Calculated properties

aqueous oxidation of the Si-Si bond of Si(NH2)3-SiH3 (a cluster model of silicon-rich nitride) by HO2⁻, 3 further explicit waters, etchant at 1 mol/L, multistep oxidation | B3LYP-D4/C-PCM (remark: this method missed its lab check) | Gibbs energy rise at 25 °C (between the two points that set ωB97M-V's barrier) 47.1 kJ/mol
aqueous oxidation of the Si-Sb bond of SiF3-SbH2 (a cluster model of antimony-doped silicon) by peracetic acid, 3 further explicit waters, etchant at 1 mol/L, multistep oxidation | B3LYP-D4/C-PCM (remark: this method missed its lab check) | Gibbs energy rise at 25 °C (between the two points that set ωB97M-V's barrier) 29.7 kJ/mol
the aqueous cleavage of the Si-O bond of Si(CH3)(OH)2-OSiH3 (a cluster model of a low-k organosilicate) by H3PO4, 4 further explicit waters, etchant at 1 mol/L, associative path | B3LYP-D4/C-PCM (remark: this method missed its lab check) | Gibbs energy rise at 25 °C (between the two points that set ωB97M-V's barrier) 73.8 kJ/mol
the aqueous cleavage of the Ti-N bond of Ti(OH)3-NH2 (a cluster model of the oxidised surface of a nitride of Ti) by H2O2 (keeping its O-O bond), 3 further explicit waters, etchant at 1 mol/L, a path on which the metal first binds the new group | B3LYP-D4/C-PCM (remark: this method missed its lab check; the metal has fewer neighbors than in many solids, so may react far more easily than its film; the metal may hold too few waters; ωB97M-V's barriers on metals are below measured ones) | Gibbs energy rise at 25 °C (between the two points that set ωB97M-V's barrier) 49.6 kJ/mol
the aqueous cleavage of the Si-C bond of Si(OH)3-CF3 (a cluster model of a low-k film, as made or after a plasma) by water, 3 further explicit waters, in pure water, associative path | B3LYP-D4/C-PCM (remark: this method missed its lab check) | Gibbs energy rise at 25 °C (between the two points that set ωB97M-V's barrier) 97.1 kJ/mol
NH3-promoted Si–C hydrolysis in water of Si(OH)2F-CH3 (a cluster model of low-k organosilicate glass), 3 further explicit waters, etchant at 1 mol/L, associative path | B3LYP-D4/C-PCM (remark: this method missed its lab check) | Gibbs energy rise at 25 °C (between the two points that set ωB97M-V's barrier) 167.6 kJ/mol
aqueous cleavage of the Si-O bond of Si(C(CH3)3)(CH3)2-OSiH3 (a cluster model of a silylated oxide or low-k film) by water, 3 further explicit waters, in pure water, direct path with no adduct | B3LYP-D4/C-PCM (remark: this method missed its lab check) | Gibbs energy rise at 25 °C (between the two points that set ωB97M-V's barrier) 165.6 kJ/mol
NH3-mediated hydrolytic cleavage of the Si–H bond of SiH3-H in water, 3 further explicit waters, etchant at 1 mol/L, associative path | B3LYP-D4/C-PCM (remark: this method missed its lab check; rough, as its top isn't a saddle) | Gibbs energy rise at 25 °C (between the two points that set ωB97M-V's barrier) 108.3 kJ/mol
Si-H scission by HF (aq., SiH(SiH3)F-H cluster for Si), 3 further explicit waters, etchant at 1 mol/L, associative path | B3LYP-D4/C-PCM (remark: this method missed its lab check) | Gibbs energy rise at 25 °C (between the two points that set ωB97M-V's barrier) 70.2 kJ/mol
OH⁻ attack on Si(OH)3-F in water leading to Si–F cleavage, no further explicit waters, etchant at 1 mol/L, associative path | B3LYP-D4/C-PCM (remark: this method missed its lab check; with so few waters the barrier may be far off) | Gibbs energy rise at 25 °C (between the two points that set ωB97M-V's barrier) 67.1 kJ/mol
aqueous cleavage of the Si-Si bond of SiF3-SiH2PH2 (a cluster model of phosphorus-doped silicon) by HF, 3 further explicit waters, etchant at 1 mol/L, associative path | B3LYP-D4/C-PCM (remark: this method missed its lab check) | Gibbs energy rise at 25 °C (between the two points that set ωB97M-V's barrier) 131.5 kJ/mol
reaction in which ClO⁻ in water oxidizes the silicon–silicon bond of the Si model cluster SiH(SiH3)F-SiH3, 3 further explicit waters, etchant at 1 mol/L, multistep oxidation | B3LYP-D4/C-PCM (remark: this method missed its lab check; only the oxidant's O transfer was searched, and its Cl transfer may be much faster) | Gibbs energy rise at 25 °C (between the two points that set ωB97M-V's barrier) 13.8 kJ/mol